Simulation summary

monoclinic Tl2GdP2S7 in C2/m was studied in r²SCAN+rVV10, where its Gd-projected spin moment magnitude from a calculation with spin-orbit coupling equals 6.96 μB and its total spin mag. moment incl. SO coupling equals 6.97 μB per formula unit.

rhombohedral Nb7Ni6 in R-3m was studied in r2SCAN meta-GGA, where its avg. Bader charge (Nb) equals 0.63 e and its avg. Bader charge (Ni) equals -0.74 e.

orthorhombic Ba7TiN6 in Pbcn was studied in r2SCAN meta-GGA, where its electron effective mass for density of states calculations equals 1.0 m_0, its electron effective density of states (Nc) at room temperature equals 2.6e+19 per cm³, its ΔE to next CB equals 0.06 eV, its hole effective mass equals 3.5 m_0, its mh* (DOS) equals 3.9 m_0 and its effective density of states at the valence band edge at room temperature equals 1.9e+20 per cm³.

Within r2SCAN meta-GGA, RbIrPbH6 in P3m1 is found to have a heat of formation of -0.2 eV per atom.

Within r2SCAN meta-GGA, tetragonal La2Ag4GaAl3 in P-4m2 is found to have a V/N of 21 Å³ per atom.

rhombohedral Au4Zn2AlSn in R-3m was studied in r2SCAN meta-GGA, where its heat of formation equals -0.1 eV per atom.

orthorhombic CoBe2 in Cmcm was studied in r2SCAN meta-GGA, where its occupation n_3d per Co atom equals 7.9 and its EF-referenced center of mass of the occupied Co 3d partial DOS equals -1.63 eV.

Within r²SCAN+rVV10, RbPaTe2 in R-3m is found to have a Pa-projected spin moment magnitude from a calculation with spin-orbit coupling of 1.39 μB.

Within r²SCAN shifted to the HSE06 gap, Ag2MnPuO6 in R-3 is found to have a calculated blueshift of the absorption onset from the bandgap of 0.04 eV, a direct absorption onset at α = 10 μm⁻¹ of 1.46 eV, a direct optical absorption coefficient α at λ = 589 nm of 34 per μm and an ideal PCE at 0.5 μm absorber thickness (direct transitions only) of 31.6 %.

RbTl2In3Cl6 in C2/m was studied in r²SCAN + spin-orbit coupling, where its magnitude of the valence-band spin splitting equals 0.00 meV, its linear-in-k valence-band spin-splitting parameter equals 0.00 eV Å, its conduction-electron spin splitting equals 0.00 meV and its conduction-band spin-splitting coefficient α equals 0.00 eV Å.

monoclinic La6NiAg2 in P2_1/c was studied in r2SCAN meta-GGA, where its V/N equals 32 Å³ per atom.

tetragonal Ag12Zn3In in P4/mmm was studied in r2SCAN meta-GGA, where its real part of the dielectric constant at a wavelength of 633 nm equals -18 and its Im(ε) at 633 nm equals 7.4.

Within r²SCAN+rVV10, monoclinic Y6As2Te3S in C2/m is found to have an elastic constant C44 of 79.2 GPa, an elastic constant C55 of 42.3 GPa, an elastic constant C66 of 34.1 GPa, an elastic constant C15 of 20.0 GPa, an elastic constant C25 of -11.9 GPa and an elastic constant C35 of -9.4 GPa.

Within r²SCAN+rVV10, KLiPu2Cl8 in P2/m is found to have a calculated smallest direct band-gap energy Eg,dir of 1.09 eV and a calculated fundamental gap including spin–orbit effects of 0.91 eV.

Within r2SCAN meta-GGA, hexagonal ScPd2Al in P6_3/mmc is found to have an absolute value of eQV_zz/h at the palladium nucleus of 73.7 MHz, a max. NQR freq. (Pd) of 22.1 MHz, an electric field gradient Vzz at Al of 3.38 ×10²¹ V/m², an EFG asymmetry (Al) of 0.00, an absolute value of eQV_zz/h at the aluminum nucleus of 12.0 MHz and a max. NQR freq. (Al) of 3.60 MHz.

NaErO2 in R-3m was studied in r2SCAN meta-GGA, where its elastic constant C11 equals 254 GPa, its elastic constant C12 equals 66.1 GPa, its elastic constant C13 equals 35.8 GPa, its elastic constant C33 equals 135 GPa, its elastic constant C44 equals 40.7 GPa and its elastic constant C14 equals -8.1 GPa.